Simulation summary

Crystal  Symmetry  Functional  Result
tetragonal Ni2Cu7Zn3  I4/mmm  r²SCAN  Ni 3d PDOS at E_F (states/eV/Ni atom) 0.68; Cu 3d PDOS at E_F (states/eV/Cu atom) 0.093; Zn 3d PDOS at E_F (states/eV/Zn atom) 0.011
rhombohedral YCoRu2Ga4  R-3m  r²SCAN  Y 4d PDOS at E_F (states/eV/Y atom) 0.61; Co 3d PDOS at E_F (states/eV/Co atom) 0.68; Ru 4d PDOS at E_F (states/eV/Ru atom) 0.79; Ga 4s PDOS at E_F (states/eV/Ga atom) 0.030; Ga 4p PDOS at E_F (states/eV/Ga atom) 0.20